Task: estimate the transition-state theory on r2SCAN+rVV10 result for the reaction GeH2(g) + H* → GeH3* (insertion in a surface bond) at a surface Si atom on H-covered Si(001)-2×1 (2.36 nm² cell) (remark: not checked against measurements).
Answer: log10 of the rate constant in s⁻¹ from the adsorbed state at 400 °C 12.2

Q: What does detailed balance with unit sticking on RPBE//rev-vdW-DF2 give for SiClI3 adsorbed on Ni-terminated δ-Ni2Si(100) (axes b < a < c) (remark: the same calculation in rev-vdW-DF2 missed its lab check on binding energies; some starts fell apart, so it may be short-lived)?
A: The log₁₀ of the desorption rate coefficient in s⁻¹ at 200 °C is 12.4, the log₁₀ of the desorption rate coefficient in s⁻¹ at 300 °C is 13.2 and the log₁₀ of the desorption rate coefficient in s⁻¹ at 400 °C is 13.7.

Task: estimate the HSE06 on r2SCAN geometries result for an O vacancy (charge +1; the missing O was bonded to 1 In, 1 Ga and 1 Zn; nearest metals Ga at 1.6 Å, In at 2.0 Å, Zn at 2.4 Å, Zn at 3.2 Å and Zn at 3.3 Å) in amorphous 1:1:2 indium-gallium-zinc oxide (remark: not checked against measurements; a learned potential made the glass; this form is never the stable one in HSE06).
Answer: standard deviation of the complete electron paramagnetic resonance line shape from hyperfine coupling to indium, gallium and hydrogen nuclei 103.9 mT, RMS field spread σB of the whole In, Ga and H EPR hyperfine pattern about its center of gravity (largest single-nucleus contribution excluded) 71.1 mT and spin PR (fraction of the ~160-atom supercell) 0.038

Q: What does r²SCAN give for C on the Si site (C_Si) in alpha-quartz silica (P3₂21) (minimum-energy configuration at every charge state) (remark: the supercell may bias an open shell's anisotropy; not checked against measurements)?
A: The dE_f/dε_∥ ((001) biaxial strain, tension positive, charge state +1, EF = E_VBM) is 64 meV/%, the strain derivative of the defect formation energy for uniaxial stress along [100] (tensile strain positive), charge state +1, EF at the VBM, minimum over defect orientations is 4 meV/% and the maximum strain derivative of the defect formation energy over orientations, uniaxial tension along [100], charge state +1, Fermi level at the VBM is 72 meV/%.